Calculated properties

[B3LYP-D4/C-PCM] second transition state in the aqueous cleavage of the B-F bond of [B(OH)2F-F]⁻ by water, 3 further explicit waters, in pure water, dissociative path; at this point: B-O forms: B–F(leaving group) distance = 3.423 Å, modulus of the imaginary frequency ω_i = 238 cm^-1, incipient B–O bond length = 1.973 Å, angle θ between the incipient bond and the bond to the leaving group (LG) = 86 degrees
[r2SCAN+rVV10] a free-standing (-101) film of 12 cation layers cut from monoclinic (P21/c) Hf0.5Zr0.5O2, Hf and Zr in alternate planes, bare (remark: not checked against measurements): effective coordination number in cation layer 1 from the surface, averaged over both faces = 4.9, effective coordination number in cation layer 2 from the surface, averaged over both faces = 6.8, effective coordination number in cation layer 3 from the surface, averaged over both faces = 6.7, effective coordination number in cation layer 4 from the surface, averaged over both faces = 6.8, effective coordination number in cation layer 5 from the surface, averaged over both faces = 6.8, effective coordination number in cation layer 6 from the surface, averaged over both faces = 6.8